DFT results

We ran r²SCAN+rVV10 on the reaction [C4H4N]* + Mo(CO)6 → [C4H4N]Mo(CO)5* + CO at a full inhibitor layer of pyrrole (bound by pyrrole → C4H4N* + ½ H2; 3.9 per nm²) on TiN (100), bare (1.78 nm² of surface per supercell) (remark: an unconfirmed saddle) and found that its Mo–N distance of the forming or breaking bond in the activated complex is 2.88 Å and its Mo–C distance of the forming or breaking bond in the activated complex is 3.00 Å. When the reaction [C6H6N]* + MoCl5 → Cl* + [C6H6N]MoCl4 at a full inhibitor layer of aniline (bound by aniline + OH* → C6H6N* + H2O; 4.6 per nm²) on m-HfO₂(1̄11) with surface hydroxyls present as bridging OH (2.3 nm⁻²) and terminal OH (2.3 nm⁻²) (1.31 nm² of surface per supercell) is calculated with r²SCAN+rVV10 (remark: an unconfirmed saddle), the Mo–N distance of the forming or breaking bond in the activated complex is 2.58 Å, the Cl–Hf distance of the forming or breaking bond in the activated complex is 3.90 Å and the N–Hf distance of the forming or breaking bond in the activated complex is 2.32 Å.